α-Al2O3 (space group R-3c), Si on Al's site next to Zr on Al's site, charge -1, spin 1/2, about C1 symmetry, nucleus: Al with 6 O at 1.71 to 2.15 Å, 3.38 Å from the atom with the most spin by hybrid DFT (HSE06) (remark: this charge is never the stable one) -> ²⁷Al CQ -12.2 MHz, EFG asymmetry (Vxx − Vyy)/Vzz 0.43, spin density integrated over the atom's Voronoi cell 0.004 electrons, net s-electron spin within the atom's projector augmented-wave sphere 0.002 electrons, p-orbital spin population in the atom's PAW sphere 0.001 electrons, d contribution to the site's PAW-sphere spin magnetisation 0.001 electrons